First-principles data

We ran r2SCAN on r2SCAN+rVV10 geometries on the 10-cation-layer free-standing (110) slab of NaCl-type MgO (Fm-3m) (double-sided adsorption, 5 HF per side per (2×2) cell of 50 Å²) (remark: not checked against measurements; some molecules are loosely bound and turn easily; sensitive to the arrangement of H) and found that its vacuum-level difference ΔE_vac between the two sides (absolute value) is 0.02 eV.
We ran PBEsol on r2SCAN+rVV10 geometries on an isolated slab with 6 metal-atom layers built from bulk P21/c ZrO₂ in the (-111) orientation (2 H₂O(ads) per side per cell, cell area 44 Å²) (remark: not checked against measurements; sensitive to the arrangement of H) and found that its vacuum-level difference ΔE_vac between the two sides (absolute value) is 0.00 eV.
We ran r2SCAN+rVV10 on a (001)-oriented freestanding β-Ga₂O₃ (C2/m) film 6 cation layers thick (indexed with a = 12.2 Å, b = 3.0 Å, c = 5.8 Å, (2×1) slab, each surface with 1 adsorbed NH₃ per 37 Å²) (remark: not checked against measurements; sensitive to the arrangement of H) and found that its vacuum-level difference ΔE_vac between the two sides (absolute value) is 0.00 eV and its ionization energy shift with respect to the bare film (referenced to the bulk band edge, average of both faces) is -2.98 eV.
When an unsupported ultrathin film of alpha-phase Al₂O₃ (corundum, R-3c) consisting of 8 cation layers parallel to (0001) (reference cell for hkl: 4.8 × 4.8 × 13.0 Å, adsorbate loading per face: 1 HF per 20 Å²) is calculated with r2SCAN+rVV10 (remark: not checked against measurements; sensitive to the arrangement of H), the vacuum-level difference ΔE_vac between the two sides (absolute value) is 0.00 eV and the ionization energy shift with respect to the bare film (referenced to the bulk band edge, average of both faces) is 2.98 eV.